{"formula": "H3PO4-facilitated splitting of the Si–N linkage of SiF3-NHSiF3 (a molecular model of silicon nitride) by water in aqueous media", "case": "with 3 extra explicit water molecules and 1 M etchant, via an associative route", "xc": "r2SCAN-D4/SMD//B3LYP-D4", "remark": "this method missed its lab check; no saddle was found, so a constrained structure stands in for it", "free energy of the Si–O bond-forming transition state TS1 relative to the isolated reactants at 25 °C [kJ mol⁻¹]": 20.8}
{"formula": "clean (110) surface of molybdenum", "case": "Mo atom (bonded to 4 N, and to 3 Mo of the surface) of intact adsorbed Mo(NMe2)4, surface coverage 0.89 nm⁻²", "xc": "PBEsol ΔSCF on r2SCAN+rVV10 geometries", "remark": "its lab check passed, but had no case like this; partly dissociated, with a bond stretched by over 18%; less sure for a transition metal in a compound", "Mo 3d5/2 BE (vs. EF, one-point calibration to experiment) [eV]": 228.22, "molybdenum 3d5/2 core-electron binding energy shift (ΔCEBE) from the same level in the substrate [eV]": 0.33}
{"formula": "Nb dissolved interstitially in a-SiCN:H with 39% H", "case": "net charge +3, mean of per-cell minimum-energy sites", "xc": "r2SCAN", "remark": "the glass is a bond-switching model", "QB(Nb) [e]": 1.75, "total spin moment of the cell [μ_B]": 1.5}
{"formula": "MnCl2(10-14)", "case": "reaction Mn* + 2 Cl* + N2H4(g) → Mn vacancy + MnCl2(N2H4)(g) at a top Mn atom (originally bonded to 5 Cl), 1.58 nm² cell", "xc": "r2SCAN+rVV10", "remark": "not checked against measurements", "overall energy of reaction per atom etched [eV]": 1.65}
{"formula": "GaN (gallium mononitride)", "case": "boron-arsenic pair (B_{Ga}–As_{N}), overall spin moment 1 μB when the defect charge is +1, 0 μB when it is 0", "xc": "r2SCAN + one-dimensional multiphonon theory with HSE06 coupling", "remark": "from an extrapolated curve; near or past the s-wave limit, so it only shows fast capture; such values missed their lab check badly, and real capture can be far faster", "direct nonradiative multiphonon hole capture cross section at T = 300 K, initial charge state 0 [cm²]": 3.5e-14}
{"formula": "reaction Pt(CH3)2(cod)(g) + 20 N2O(g) → Pt(s) + 10 CO2(g) + 9 H2(g) + 20 N2(g)", "case": "cod: 1,5-cyclooctadiene", "xc": "r2SCAN+rVV10//rev-vdW-DF2", "remark": "this method missed its lab check, putting depositions too far uphill", "electronic energy change of the reaction, ΔE [eV]": -45.74, "reaction free energy at 200 °C with each gas at 1 bar [eV]": -60.14, "reaction free energy at 300 °C with each gas at 1 bar [eV]": -62.62, "reaction free energy at 400 °C with each gas at 1 bar [eV]": -65.15}
{"formula": "4H-carborundum", "case": "vacancy-chlorine pair (V_{Si}–Cl_{C}), on a hexagonal Si lattice site and a quasi-cubic C lattice site, total spin moment 1 μB in the +2 charge state and 2 μB in the +1 charge state", "xc": "HSE06 + one-dimensional multiphonon theory", "remark": "the spin is unsure; may be a broken-symmetry spin state; other routes probably dominate; such values missed their lab check badly, and real capture can be far faster", "direct nonradiative multiphonon hole capture cross section at T = 300 K, initial charge state +1 [cm²]": 1.8e-19, "direct nonradiative multiphonon hole capture cross section at T = 150 K, initial charge state +1 [cm²]": 2.1e-20, "direct nonradiative multiphonon hole capture cross section at T = 450 K, initial charge state +1 [cm²]": 6.3e-19, "hole capture coefficient Cp at 300 K by direct multiphonon capture, initial charge state +1 [cm³/s]": 1.6e-12, "apparent activation energy Eσ for hole capture at charge +1, from the cross-section near 300 K [eV]": 0.08}
{"formula": "a shorted capacitor of wurtzite Al0.67Sc0.33N (0001) between Pt(111) electrodes", "case": "8 cation planes thick, ordered alloy with zigzag chains of the rarer cation, fcc Pt strained to fit the film, abrupt single-domain model, with Ru in place of the metal of the electrode's first plane at its top interface, polarized toward the top interface", "xc": "LDA on r2SCAN+rVV10 geometries", "remark": "the same calculation in HSE06 missed its lab check", "n-type SBH (polarization away from the interface) [eV]": 1.48, "electron injection barrier at the electrode to which the polarization points [eV]": 1.47, "hole Schottky barrier height with polarization pointing away from the interface [eV]": 1.27, "p-type Schottky barrier with polarisation pointing towards the interface [eV]": 1.28}
{"formula": "monoclinic hafnium(IV) oxide", "sg": "P21/c, monoclinic", "case": "sulfur-lutetium pair (S_{O}–Lu_{Hf}), charge +1, on the O site with 3 Hf at 2.04 to 2.14 Å, atom: Lu with 6 O at 2.09 to 2.28 Å and 1 S at 2.69 Å, part of the defect", "xc": "r2SCAN ΔSCF", "remark": "such values missed their lab check, which had only other elements", "Lu 4d binding energy minus that of lutetium substituting for hafnium in charge state -1 [eV]": 0.87, "initial-state term of ΔEB(Lu 4d) (reference: Lu on the Hf site, defect charge -1) [eV]": 0.99, "final-state contribution to the Lu 4d core-level shift relative to Lu on the Hf site in charge state -1 [eV]": -0.12}
{"formula": "rutile TiO2", "sg": "P42/mnm", "case": "Pt on Ti's site, net spin 1 μB at charge +1 and 0 μB at charge 0", "xc": "r2SCAN", "remark": "depends on the cell's size; such barriers missed their lab check, and real ones can be far lower", "ΔEb for electron capture, q = +1 (classical, from potential energy curves along the configuration coordinate) [eV]": 0.81}
{"formula": "V3Si", "sg": "Pm-3n", "case": "randomly placed Si vacancies, 6.2 per 100 lattice sites, or 25% of the Si sites, begun with parallel moments", "xc": "r2SCAN on PBEsol geometries", "remark": "some moments ended antiparallel, which may not be the lowest order; many defects may have changed form on relaxing; this functional tends to overestimate metals' moments", "average local moment magnitude [μ_B]": 0.06, "maximum absolute atomic magnetic moment [μ_B]": 1.48}
{"formula": "dissociation of adsorbed CH3CH2I into adsorbed C2H5 and I on the Ir(111) surface precovered with 1.9 MeCp ligands per nm²", "case": "simulation cell of 1.61 nm² in the surface plane", "xc": "rev-vdW-DF2", "remark": "further bonds break past the saddle", "dTS(C-I), breaking bond [angstrom]": 2.84, "imaginary frequency of the transition state (magnitude, rigid slab) [1/cm]": 155, "transition-state net Bader charge of the adsorbate [e]": 0.05, "zero-point energy correction to the forward activation energy [eV]": -0.15}
{"formula": "InGaZnO4 (indium gallium zinc oxide)", "sg": "P2/m, monoclinic", "case": "zinc-nitrogen pair (Zn_{Ga}–N_{O}), ordered cation arrangement, at the O site with 1 Ga and 3 In nearest neighbours, mean distance 2.15 Å, net magnetization 1 μB in charge state +3 and 2 μB in charge state +2, metastable structure in charge state +2", "xc": "DD-r2SCAN", "remark": "it has rearranged away from the named sites; an unsure charge correction; such values missed their lab check", "Franck–Condon shift dFC in charge state +3, from the geometry of charge state +2 [eV]": 1.17, "Huang-Rhys parameter for charge state +3, from the relaxed geometry of charge state +2": 47, "accepting-mode phonon energy ħΩ for charge state +3, along the +3/+2 configuration coordinate [meV]": 21, "accepting-mode phonon energy ħΩ for charge state +2, along the +3/+2 configuration coordinate [meV]": 20, "photoluminescence linewidth at 0 K for recombination of a valence-band hole with the defect in charge state +2 [eV]": 0.46}
{"formula": "diffusion of the pair of substitutional P and a vacancy on Co sites along the Σ5 (310)[001] symmetric tilt grain boundary in fluorite CoSi2", "xc": "RPBE", "remark": "not checked against measurements; the defect's lowest form includes an antisite, and might come apart", "energy change on moving the defect from bulk CoSi2 to the boundary (negative if energetically favourable) [eV]": -2.35}
{"formula": "bare Si0.5Ge0.5(100), with buckled dimers (p(2×2))", "case": "surface Si atom (bonded to H, Si and 2 Ge; 0.5 Å below the adsorbate-free surface's top heavy atom) beside reacted AsH3 (split into AsH2 (on Si) and H (on Si)), coverage 0.82 per nm²", "xc": "r2SCAN on r2SCAN+rVV10 geometries", "remark": "one random arrangement of the alloy; other products may be lower", "net Bader charge of the silicon atom in the ground state [e]": 0.76, "Bader charge on Si in the core-hole state, including the charge of the hole [e]": -0.29}
{"formula": "gaseous SbH2(OSiMe3)", "case": "name: dihydrido(trimethylsiloxo)antimony", "xc": "ωB97X-D3(BJ)", "ZPVE [eV]": 3.538}